First-principles data

PBEsol gives InAl6N7 in R3m (-0.5% uniaxial strain along [0001]) a low-frequency dielectric constant of 9.2.
PBEsol gives Al₃PAsSb in No. 8 (remark: doubtful) a low-frequency dielectric constant of 12.1.
r2SCAN gives K2AuCuSe2 in C2/m a low-frequency dielectric constant of 8.1.
r2SCAN gives LiAgGa₂Te₄ in No. 121 (remark: doubtful) a low-frequency dielectric constant of 10.9.
PBEsol predicts that K₂CdSnS₄ in No. 82 (external pressure of 0.5 GPa) has a low-frequency dielectric constant of 11.8.
r2SCAN predicts that Mo₃WO₁₂ in No. 1 (+3% isotropic strain within the (001) plane) has a low-frequency dielectric constant of 17.0.
PBEsol predicts that Ca₂CN₂BrI in No. 8 has a low-frequency dielectric constant of 7.8.
PBEsol gives Al₄NP₂As in No. 115 (remark: doubtful) a low-frequency dielectric constant of 13.1.
r2SCAN predicts that FrAuSe in No. 63 has a low-frequency dielectric constant of 7.8.
r2SCAN+D3(BJ)-ATM predicts that SrCaSSe in R3m has a low-frequency dielectric constant of 10.5.
PBEsol gives ferroelectric orthorhombic zirconium oxide (+1% isotropic strain within the (010) plane) a low-frequency dielectric constant of 27.4. Measurements on unstrained ZrO2 (phase not stated) find a static permittivity of 25 (approximate value).
r2SCAN gives ScAl₄P₃Se₃ in No. 25 (remark: doubtful) a low-frequency dielectric constant of 9.4.
N12 predicts that BaSiF6 in Fm-3m has a low-frequency dielectric constant of 4.5.
PBEsol predicts that InAsS₄ in No. 82 has a low-frequency dielectric constant of 10.6.
r2SCAN predicts that CaBi2TiO6 in R3 (at 6 GPa) has a low-frequency dielectric constant of 36.6.
PBEsol predicts that HgInI in No. 216 has a low-frequency dielectric constant of 16.6.